TASK predicts that a silicon vacancy (V_Si) near the interface of SiO2 with (110)-oriented Si0.75Ge0.25 coherently strained to silicon (at a depth of 6.5 Å in the Si0.75Ge0.25 from interface 2, with 2 Ge + 2 Si as nearest neighbors) (remark: one site in one model; shallow levels aren't counted) has a preferred charge state in the p-type limit (Fermi level at the Si0.75Ge0.25 VBM) of 0.00 e and a favored charge state under n-type-limit conditions, EF = EC of Si0.75Ge0.25 of -1 e.

HISS predicts that interstitially incorporated H close to where the HfO2/SiO2 stack meets a strained Si0.75Ge0.25(001) layer pseudomorphic to Si (0.1 Å into the Si0.75Ge0.25 from interface 1, the upper (001) face of Si0.75Ge0.25 against SiO2, bonded to 1 Ge + 1 Si at charge +1, bonded to 1 Si at charge -1) (remark: one site in one model; shallow levels aren't counted) has a preferred charge state in the p-type limit (Fermi level at the Si0.75Ge0.25 VBM) of 1 e and a favored charge state under n-type-limit conditions, EF = EC of Si0.75Ge0.25 of -1 e.